We ran r2SCAN meta-GGA on Cu_Ta in anosovite-type Ta3N5 (occupying 8f with 6 N neighbours at an average 2.09 Å) and found that its distance from the Cu atom to its nearest neighbour, N (charge +2) is 1.80 Å, its displacement of the Cu atom from the lattice site (charge +2) is 0.55 Å, its distance from the Cu atom to its nearest neighbour, N (charge +1) is 1.82 Å, its displacement of the Cu atom from the lattice site (charge +1) is 0.55 Å, its distance from the Cu atom to its nearest neighbour, N (charge -3) is 1.95 Å and its displacement of the Cu atom from the lattice site (charge -3) is 0.21 Å.

When Mn in hcp Ru at the symmetric tilt grain boundary with boundary plane (10-11) and rotation axis [1-210] (1 solute atom per 0.66 nm²) is calculated with DFT (PBEsol) (remark: the same calculation in r2SCAN missed its lab check), the segregation energy from a substitutional site in bulk Ru (negative if bound) (most stable site) is -0.32 eV.

We ran rev-vdW-DF2 with HSE06 band edges on H_O in SnZn2O4 (P4122, #91) (site 8d, coordination Zn ×3, Sn ×1, d_avg = 2.04 Å, μi = μi(pure element)) (remark: not checked against measurements) and found that its formation energy with Fermi level in mid gap is 2.52 eV and its most stable charge with Fermi level in mid gap is 1 e.

We ran HSE06 on r²SCAN geometries on an O atom (bonded to 1 In, 1 Ga and 2 Zn; 2.52 Å from the defect) at an O vacancy (charge 0; the missing O was bonded to 2 In, 1 Ga and 1 Zn; nearest metals In at 1.6 Å, In at 2.0 Å, Zn at 2.5 Å, Ga at 2.8 Å and Zn at 3.6 Å) in amorphous 5:1:3 indium-gallium-zinc oxide (remark: such values missed their lab check; a learned potential made the glass; the sign means little, as η is near 1) and found that its quadrupole coupling C_Q of ¹⁷O is 3.13 MHz.

When an unsupported 3-cation-layer HfO2 (111) slab cleaved from the monoclinic P21/c phase (in-plane cell optimized, areas taken as A0 (as cut), no surface passivation) is calculated with r²SCAN+rVV10 (remark: not checked against measurements; the k-mesh can miss a band edge), the electron affinity (from the bulk band edge, mean of both faces) is 2.81 eV.

When SiHMe3 adsorbed on bare Co(0001) (adsorbed without dissociation, 1.19/nm²) is calculated with r²SCAN+rVV10 (remark: at best metastable, as a reacted form is lower in r2SCAN+rVV10), the deformation energy of the surface is 0.00 eV, the deformation energy of the adsorbate is 0.01 eV, the interaction energy of the deformed adsorbate and surface is -0.46 eV and the nonlocal dispersion term of the adsorption energy is -0.35 eV.

We ran ωB97M-V/C-PCM//B3LYP-D4 on the aqueous cleavage of the Si-O bond of SiF3-OAs(OH)2 (a cluster model of arsenic-doped oxide) by OH⁻ (3 further explicit waters, etchant at 1 mol/L, associative path) (remark: this method missed its lab check) and found that its Gibbs energy of the third intermediate relative to the separated reactants (adduct, 25 °C) is -48.5 kJ/mol, its Gibbs energy of the fourth intermediate relative to the separated reactants (adduct, 25 °C) is -26.0 kJ/mol and its Gibbs energy of the product complex relative to the separated reactants (25 °C) is -82.9 kJ/mol.

We ran r2SCAN meta-GGA on interstitial H (charge 0; as H on metal; nearest metals Zn at 1.8 Å, Zn at 2.4 Å, Ga at 2.4 Å, In at 2.5 Å and In at 2.9 Å) in InGaZnO4 (amorphous) (remark: not checked against measurements; a learned potential made the glass; this form is never the stable one in HSE06) and found that its standard deviation of the whole ESR pattern from In, Ga and H hyperfine splittings is 19.8 mT, its standard deviation of the whole ESR pattern from In, Ga and H hyperfine splittings (without the nucleus that adds most) is 10.8 mT and its participation ratio of the spin (as a share of a cell of about 170 atoms) is 0.039.

When the reaction CHCHCHCO* + O* → CCHCHCO* + OH* on Rh(111) is calculated with r²SCAN+rVV10//rev-vdW-DF2 (remark: the same calculation in rev-vdW-DF2 missed its lab check; the slab's lower magnetic state isn't used), the activation barrier from the separately adsorbed reactants is 1.36 eV.

When the gas-phase EI fragmentation pathway VO(OH)2 + e⁻ → [VO(OH)]⁺ + OH + 2e⁻ is calculated with ωB97M-V//ωB97X-D3(BJ) (remark: not checked against measurements), the thermochemical threshold energy at 0 K is 12.73 eV.

We ran transition-state theory on r²SCAN+rVV10 on acetic acid adsorbed on amorphous SiO2 with 4.1×10¹⁴ OH/cm² (at a gas pressure of 10 Pa, in a 1.45 nm² simulation cell) (remark: not checked against measurements; one patch of a glass that a learned potential made; the slab has a lower form) and found that its log10 of the equilibrium fractional coverage by the intact molecule, ignoring reactions (250 °C) is -3.7.

When an unsupported nanowire of diameter 1.16 nm with its axis along [110], made of ScAl3 (Pm-3m, #221) (longitudinal transport at 300 K, one 36-atom Al27Sc9 unit per period) is calculated with RPBE on rescaled r²SCAN geometries (remark: not checked against measurements), the ballistic conductance is 5.17 G₀, the ballistic conductance per cross-sectional area is 0.368 ×10¹⁵ S/m², the ratio to the bulk's ballistic conductance per area is 0.654 and the ratio to the bulk's conductivity (at the same constant relaxation time) is 0.183.

We ran r²SCAN+rVV10 on the reaction SiH2Cl2(g) → SiHCl2* + H* (dissociative adsorption) at the two atoms of one dimer (bare Si and bare Si) on clean Si(001)-2×1 (2.36 nm² cell) and found that its zero-point correction to the activation barrier (from the adsorbed state) is -0.01 eV, its zero-point correction to the transition-state energy (relative to the separated reactants) is -0.01 eV, its zero-point correction to the adsorption energy before reaction is 0.00 eV and its zero-point correction to the reaction energy (from the separated reactants to the product) is 0.02 eV.

When gas-phase dissociative attachment (e + Pt(O2CH) → O2CH + Pt⁻) is calculated with PBE0-D3(BJ)//ωB97X-D3(BJ) (remark: not checked against measurements), the thermochemical threshold energy at 0 K is 1.02 eV.

We ran r2SCAN meta-GGA on interstitial H at the Σ3 (112)[1-10] symmetric tilt grain boundary in CsCl-type NiAl (2.49 solute atoms per nm²) and found that its shortest H-Ni distance is 1.57 Å and its expansion normal to the boundary, relative to the clean one is 0.04 Å.

When MoP (P-6m2, #187) is calculated with r2SCAN meta-GGA (remark: not checked against measurements), the share of the projected density of states at the Fermi level (Mo p orbitals) is 1 %, the share of the projected density of states at the Fermi level (Mo d orbitals) is 86 %, the share of the projected density of states at the Fermi level (P s orbitals) is 1 %, the share of the projected density of states at the Fermi level (P p orbitals) is 10 % and the share of the projected density of states at the Fermi level (P d orbitals) is 2 %.

We ran DFT-LDA on tetragonal (P42/nmc) HfO2 with uncompensated vacancies on 3.12% of the O sites (stress-free, Hf32O62 cell) (remark: not checked against measurements) and found that its theoretical band gap (counting any defect levels) is 1.13 eV.

When the reaction C2H5* + O* → C2H4* + OH* on Mo(111) is calculated with optB88-vdW//rev-vdW-DF2 (remark: the same calculation in rev-vdW-DF2 missed its lab check), the activation barrier from the separately adsorbed reactants is 1.01 eV.

When Sn on Ga's site with added F near the interface of amorphous Al2O3 on amorphous InGaZnO4 (0.6 Å into the amorphous InGaZnO4 from interface 1) is calculated with HISS (remark: one site in one model; includes a wider rearrangement of the stack; not checked against measurements), the binding energy (positive if bound) relative to a free F atom (charge +1 before and after) is 0.81 eV and the binding energy (positive if bound) relative to a free F atom (Fermi level at the VBM of amorphous InGaZnO4) is 2.76 eV.

We ran scalar-relativistic ωB97M-V on an isolated pair of neutral N and Rh atoms (lowest electronic state found, head-on collision, by centre-of-mass energy) (remark: not checked against measurements) and found that its distance of closest approach (at 1 eV) is 1.292 Å, its distance of closest approach (at 3 eV) is 1.244 Å, its distance of closest approach (at 10 eV) is 1.139 Å, its distance of closest approach (at 30 eV) is 0.994 Å, its distance of closest approach (at 100 eV) is 0.805 Å and its distance of closest approach (at 300 eV) is 0.628 Å.

When the reaction O-H* + Ru(tmm)(CO)3 → O-Ru(CO)3(tmm·H)* (Ru(tmm)(CO)3 = tricarbonyl(trimethylenemethane)ruthenium) at a full inhibitor layer of (dimethylamino)trimethylsilane (bound by SiMe3(NMe2) + H* → SiC3H9* + C2H7N; 2.5 per nm²) on disordered RuO2 layer on Ru(0001), with 3.8 OH per nm² (a model of ruthenium's native oxide) (1.57 nm² cell, gas at 10 Pa) is calculated with transition-state theory on r²SCAN+rVV10 (remark: not checked against measurements; a surface atom is drawn up, over an unknown barrier; from a constrained structure, not a true saddle; one patch of a glass that a learned potential made; the true top may be higher; with estimated vibrations), the log10 of the prefactor of the reaction from the adsorbed state in s⁻¹ (250 °C) is 12.4 and the log10 of the rate constant of the reaction from the adsorbed state in s⁻¹ (250 °C) is -10.6.

When EtSH adsorbed on bare W(110) (coverage 0.88 per nm², intact) is calculated with r²SCAN+rVV10 (remark: at best metastable, as a reacted form is lower in r2SCAN+rVV10), the shortest bond from adsorbate S to surface W is 2.42 Å, the largest change in S-H bond length on adsorption is 0.021 Å and the largest change in S-C bond length on adsorption is 0.017 Å.

We ran rev-vdW-DF2 on CH3CH(ads) → CH3C(ads) + H(ads) on Si-terminated PtSi(011) (axes b < a < c) and found that its C-H distance in the transition state (breaking bond) is 1.84 Å, its magnitude of the transition state's imaginary frequency (rigid slab) is 967 cm-1, its net Bader charge on the adsorbate in the transition state is -1.23 e and its zero-point correction to the forward barrier is -0.17 eV.

We ran PBE0-D3(BJ)/SMD//B3LYP-D4 on the aqueous oxidation of the Si-Si bond of SiH3-SiH3 (a cluster model of silicon) by H2O2 (microsolvated by 3 additional H2O, etchant at 1 M, multistep oxidative route, not the lowest identified) (remark: this method missed its lab check) and found that its Gibbs energy barrier at 25 °C (largest rise from the reactants or any minimum reached first) is 123.3 kJ/mol.

When a Ga atom (bonded to 3 As at 2.43 to 2.46 Å; 1.1 Å into the In0.5Ga0.5As from the interface) in a stack of Al2O3-on-In0.5Ga0.5As heterostructure with (110) substrate orientation is calculated with r²SCAN ΔSCF on HSE06 geometries (remark: atoms' shifts narrowly missed their lab check; one small model of the interface; the alloy is an ordered stand-in), the core-level Ga 2p binding-energy shift (relative to the mean line inside the In0.5Ga0.5As) is 0.30 eV.

We ran TASK on r²SCAN geometries on the antiphase boundary on (110) in GaN (F-43m) (after sliding sideways from the ideal structure, repeated every 30 Å) (remark: not checked against measurements) and found that its theoretical band gap narrowing is 0.901 eV, its valence band edge relative to the perfect crystal's is 0.852 eV and its conduction band edge relative to the perfect crystal's is -0.049 eV.

We ran LAK on r²SCAN geometries on an O atom (bonded to 1 In, 1 Ga and 1 Zn; 3.55 Å from the defect) at an O vacancy holding one H (charge +1; as H on metal; the missing O was bonded to 1 Ga and 2 Zn; nearest metals Zn at 1.9 Å, Ga at 1.9 Å, Zn at 2.3 Å, Zn at 3.5 Å and In at 3.6 Å) in amorphous In-Ga-Zn oxide (In:Ga:Zn = 1:1:4) (remark: such values missed their lab check; a learned potential made the glass) and found that its quadrupole coupling C_Q of ¹⁷O is 4.61 MHz.

We ran PBE0-D3(BJ)/SMD//B3LYP-D4 on Ga-Sb bond breaking by acid hydrolysis (H3O⁺, aqueous) in the Ga(OH)2(H2O)-SbH2 cluster model of GaSb (hydrolytic pathway, 1 M etchant, 3 added explicit waters) (remark: this method missed its lab check; the change with temperature is unreliable; the metal has fewer neighbors than in many solids, so may react far more easily than its film; the metal may hold too few waters; ωB97M-V's barriers on metals are below measured ones) and found that its log10 of the Eyring rate per bond in s⁻¹ (80 °C, 1 mol/L of etchant) is -0.1 and its log10 of the Eyring rate per bond in s⁻¹ (160 °C, 1 mol/L of etchant) is 1.3.

We ran transition-state theory on HSE06-D3(BJ)//r²SCAN+rVV10 on the reaction Mo(CO)6 → Mo(CO)5* + CO at a full inhibitor layer of benzenethiol (bound by PhSH + OH* → C6H5S* + H2O; 2.7 per nm²), less one molecule per cell, on amorphous Al2O3 with 7.2×10¹⁴ OH/cm² (at a gas pressure of 10 Pa, in a 1.11 nm² simulation cell) (remark: not checked against measurements; one patch of a glass that a learned potential made; the slab has a lower form; with estimated vibrations) and found that its log10 of the rate constant of the reaction from the adsorbed state in s⁻¹ (250 °C) is -2.8.

We ran r²SCAN+rVV10//rev-vdW-DF2 on the reaction between the adsorbates Ti(N(CH3)2)2Cl2 and AlH2 that leaves Ti(N(CH3)2)2Cl and AlH2Cl bound to the aluminum-terminated (110) face of gamma-TiAl (remark: the same calculation in rev-vdW-DF2 missed its lab check; the slab's lower magnetic state isn't used) and found that its activation barrier from the separately adsorbed reactants is 0.59 eV.

When B on C's site in 4H-SiC (P63mc) (4H polytype, quasi-cubic (k) C site, charge -1, no free-carrier scattering, 1e20 defects/cm³) is calculated with PBEsol (partly with r²SCAN force constants) + T-matrix and Boltzmann transport (remark: the same calculation in r2SCAN missed its lab check on dopants that give free carriers; the defect's scattering is probably a little low; the change in the bonds probably reaches beyond the atoms calculated), the mean phonon-defect scattering rate (2 THz) is 0.015 ns⁻¹, the mean phonon-defect scattering rate (3 THz) is 0.077 ns⁻¹, the mean phonon-defect scattering rate (4 THz) is 0.25 ns⁻¹, the mean phonon-defect scattering rate (6 THz) is 1.6 ns⁻¹, the mean phonon-defect scattering rate (8 THz) is 13 ns⁻¹ and the mean phonon-defect scattering rate (12 THz) is 18 ns⁻¹.

We ran B3LYP-D4/C-PCM on the third intermediate in the aqueous cleavage of the Si-N bond of Si(NH2)3-NHSi(NH2)3 (a cluster model of silicon nitride) by OH⁻ (3 further explicit waters, etchant at 1 mol/L, associative path; at this point: adduct) and found that its Si-N distance (bond to the leaving group) is 1.941 Å, its Si-O distance (new bond) is 1.672 Å and its angle between the new bond and the bond to the leaving group is 93 degrees.